DFT results

Task: estimate the HSE06 on r2SCAN+rVV10 geometries result for Y-doped, O-deficient tetragonal HfO2 (P42/nmc) with Y on 6.25% of cation sites and compensating vacancies on 1.56% of O sites (in-plane lattice fixed to the polar phase's (001) plane at -1% biaxial strain, most stable orientation of this phase, one Hf30Y2O63 special quasirandom structure) (remark: the same calculation in r2SCAN+rVV10 missed its lab check).
Answer: energy relative to the polar Pca21 film 38.7 meV per formula unit

Q: What does TASK give for C on O's site near the interface of amorphous HfO2 on amorphous InGaZnO4 (3.1 Å into the amorphous InGaZnO4 from interface 1) (remark: one site in one model; the glass itself may hold the carrier; includes a wider rearrangement of the stack; an unsure charge correction; its depth differs with its charge; the same calculation in HSE06 missed its lab check)?
A: The transition level above valence band of amorphous InGaZnO4 (+6/+2) is 2.42 eV.

Task: estimate the rev-vdW-DF2//r2SCAN+rVV10 result for the reaction O-Ta(NMe2)3(OH)* + H2O → O-Ta(NMe2)2(OH)2* + HNMe2 (co-reactant's ligand exchange; following O-H* + Ta(NMe2)5 → O-Ta(NMe2)4* + HNMe2 and then O-Ta(NMe2)4* + H2O → O-Ta(NMe2)3(OH)* + HNMe2; the grafted Ta is bonded to one O of the surface) on α-cristobalite SiO2(101) at a hydroxyl coverage of 4.9 nm⁻² (one OH per silanol Si) (cell area 1.63 nm²) (remark: r2SCAN+rVV10 missed its lab check on barriers).
Answer: activation barrier (from the adsorbed state) 0.54 eV, transition-state energy (relative to the separated reactants) -0.43 eV, reverse barrier (from the adsorbed products) 1.04 eV and overall barrier (largest rise from any state to a later one, desorption included) 0.99 eV

Q: What does rev-vdW-DF2 give for the dissociation of adsorbed PH2 into adsorbed PH and H on Rh(100) (remark: the saddle is mainly another motion than the bond's breaking)?
A: The P-H distance in the transition state (breaking bond) is 1.43 Å, the magnitude of the transition state's imaginary frequency (rigid slab) is 56 cm-1, the net Bader charge on the adsorbate in the transition state is 0.11 e and the zero-point correction to the forward barrier is -0.03 eV.

Task: estimate the HSE06 on r2SCAN geometries result for an In atom (with a share of the trapped electrons; neighbours O at 2.10, 2.25, 2.25, 2.44 and 2.44 Å; nearest metal In at 2.78 Å; 3.85 Å from the defect) at interstitial H (charge -1; as a hydroxyl; nearest metals In at 2.7 Å, In at 2.7 Å, In at 2.9 Å, In at 3.3 Å and In at 3.3 Å) in amorphous In-Zn-O with In:Zn = 5:1 (remark: such values missed their lab check, which had only other elements; a learned potential made the glass; metals trap two of the electrons, and in HSE06 such forms are almost never as stable as charge +1; includes a lasting rearrangement of the glass).
Answer: quadrupole coupling C_Q of ¹¹⁵In -286 MHz and field-gradient asymmetry η 0.47

Task: estimate the r2SCAN result for diffusion of interstitial Cl in niobium(IV) carbide (Fm-3m) (kick-out configuration with Cl in place of C at the energy minimum, taken at the highest saddle for 3D migration, with 4 C and 3 Nb around Cl) (remark: rough, from a coarse k-mesh).
Answer: relaxation volume 22.7 Å³

Q: What does r2SCAN+rVV10 give for the reaction Hf-O + NH3 → Hf-NH2 + H-O of one molecule with one Hf-O bond in Hf2Si2O5N2 with an amorphous structure (attack on Hf (linked to 5 O, 1 N) with O leaving (linked to 1 Si, 2 Hf, at 84° and 131° to the breaking bond), for one representative linkage of 2.03 Å) (remark: this method missed its lab check on reaction energies; a learned potential made the glass; other bonds change too; the search is unsure in glasses with a metal; the attacked bond doesn't fully break)?
A: The reaction energy (from the free gas and the empty glass, negative if favourable) is 1.33 eV.

Q: What does PBEsol on rescaled r2SCAN geometries give for diffusion of interstitial H in tantalum disilicide (P6_222) (remark: not checked against measurements)?
A: The migration barrier for diffusion along [001] (without zero-point energy) is 0.47 eV and the migration barrier for diffusion along [001] (with zero-point energy from r2SCAN) is 0.47 eV.